{"compound": "rutile TiO2", "system": "(101) film strained 25% of the way to the lattice of RuO2, space group P21/c", "method": "DFT (PBEsol)", "remark": "not checked against measurements; its symmetry isn't settled", "lowest optical phonon frequency ω(Γ) for the 24-atom cell with no LO-TO correction [1/cm]": 8, "highest Γ-point optical phonon frequency (24-atom cell, without LO-TO splitting) [1/cm]": 800}
{"compound": "hexagonal La2O3", "space_group": "P-3m1", "system": "P on La's site", "method": "DD-RSH-CAM", "remark": "r2SCAN misplaces the host's 4f levels; the host's gap may be too wide", "(0/2+) transition level above the valence band [eV]": 4.64, "(0/2+) transition level below the conduction band [eV]": 1.64}
{"compound": "bare Cu(111) surface", "system": "reaction Ru(EtCp)2 → Ru(EtCp)* + EtCp* (Ru(EtCp)2 = bis(ethylcyclopentadienyl)ruthenium) at a full inhibitor layer of 1-octanethiol (bound by OctSH → C8H17S* + ½ H2; 6.1 per nm²), slab cell with a surface area of 1.48 nm²", "method": "rev-vdW-DF2//r2SCAN+rVV10", "remark": "not checked against measurements; from a constrained structure, not a true saddle; the inhibitors move aside, over an unknown barrier", "saddle-point energy relative to the isolated reactants [eV]": 12.51, "activation barrier from the adsorbed state [eV]": 12.95, "ΔE‡ shift of the TS level by the inhibitor (inhibited − uninhibited, best site on each) [eV]": 12.41}
{"compound": "Pca2₁ Hf₀.₅Zr₀.₅O₂", "system": "in-plane cell vectors of the polar phase's (111) plane scaled by +1% biaxial strain, own orientation of lowest energy, one special quasi-random Hf₁₆Zr₁₆O₆₄ cell", "method": "DFT-LDA", "remark": "not checked against measurements", "pseudocubic lattice parameter, shortest axis [Å]": 5.018, "middle pseudocubic lattice parameter [Å]": 5.030, "longest cell edge in the pseudocubic setting [Å]": 5.220}
{"compound": "ScAl₇N₈", "space_group": "Cm", "system": "Coᵢ defect, atomically ordered alloy", "method": "r2SCAN meta-GGA", "Bader charge of the Co atom in charge state +3 [e]": 0.89, "Bader charge of the Co atom in charge state +2 [e]": 0.67, "Bader charge of the Co atom in charge state +1 [e]": 0.37, "Bader charge of the Co atom in charge state 0 [e]": -0.28, "Bader charge of the Co atom in charge state -1 [e]": -0.76}
{"compound": "aqueous cleavage of the Si-O bond of Si(OH)2-O in the ring Si(OH)2O(Si(OH)2O) (a cluster model of strained SiO2) by water (helped by H3PO4)", "system": "3 extra explicit H2O, [etchant] = 1 M, associative pathway", "method": "ωB97M-V/C-PCM//B3LYP-D4", "remark": "this method missed its lab check; in ωB97M-V/SMD it lies below a neighboring minimum, so is no barrier from that side", "Gibbs free energy of the second transition state (H transfer) relative to the separated reactants at 25 °C [kJ/mol]": 31.8, "ΔG‡ for Si-O cleavage with H transfer via TS3 measured from the separated reactants at 25 °C [kJ/mol]": 15.3}
{"compound": "columbium", "space_group": "Im3̄m", "system": "1/2[11̄1](110) slip, biaxially stretched by 2% in the plane", "method": "r2SCAN meta-GGA", "remark": "not checked against measurements", "unstable stacking fault energy γ_usf with relaxation only normal to the slip plane [mJ/m²]": 730, "fractional slip displacement at the energy maximum, relaxed only along the plane normal": 0.5, "τ_max (relaxed only along the normal) [GPa]": 8.34}
{"compound": "gas-phase reaction GeBr4 + HF → GeFBr3 + HBr", "method": "r2SCAN-D4//PBE0-D3(BJ)", "ΔH_rxn at 298 K [kJ/mol]": 9.6}
{"compound": "gaseous ZrCl3(OSiMe3)", "system": "name: trichloro(trimethylsiloxo)zirconium", "method": "ωB97M-V//ωB97X-D3(BJ)", "ΔE for cation relaxation from the neutral equilibrium structure [eV]": -1.04, "anion energy change on optimisation from the neutral molecule's geometry [eV]": -0.80}
{"compound": "the gas-phase abstraction Ir(MeCp)(chd) + CH3 → Ir(cyclo[C(CH2)CHCHCHCH])(chd) + CH4", "system": "chd: 1,3-cyclohexadiene", "method": "PBE0-D3(BJ)//ωB97X-D3(BJ)", "remark": "the same calculation in ωB97M-V missed its lab check on activation energies", "doublet TS enthalpy relative to isolated reactants (T = 298 K) [kJ/mol]": 29.4}
{"compound": "bare a-InGaZnO₄", "system": "C atom (bonded to 3 H and C) of intact adsorbed Pt(MeCp)Me3, adsorbed at a surface density of 0.86 × 10¹⁴ per cm²", "method": "r2SCAN ΔSCF on r2SCAN+rVV10 geometries", "remark": "its lab check passed, but had no case like this; one small patch, and a learned potential made the glass", "BE(C 1s) relative to E_vac of the surface prior to adsorption (single-line experimental calibration) [eV]": 291.14}
{"compound": "amorphous HfO2 on amorphous Al2O3", "system": "O atom (bonded to 3 Al at 1.79 to 2.19 Å and 1 Hf at 2.34 Å; 2.4 Å from the defect's centre; 1.5 Å into the amorphous Al2O3 from the interface) at an O vacancy (charge +2; 0.3 Å into the amorphous Al2O3 from the interface) in a stack", "method": "r2SCAN ΔSCF on HSE06 geometries", "remark": "atoms' shifts narrowly missed their lab check; one small model of the interface; includes a wider rearrangement of the stack; atoms move off their sites; the defect has rebonded away from its first site", "ΔE_B(O 1s) relative to the same atom in the defect-free system [eV]": 0.60}